With PBE, we obtain for Heusler SnAg2Li in #225 a N(E) within ~0.2 eV of EF of 0.240 states/eV per atom, an average Fermi velocity of 11.57 10⁵ m/s, a direction-averaged ωp of 6.686 eV and a direction-averaged ρλ of 12.68 10⁻¹⁶ Ω m².

With PBE, we obtain for Fe2Y2Mg in #127 a lattice parameter a of 7.244 Å and a cell parameter along the c axis of 4.030 Å.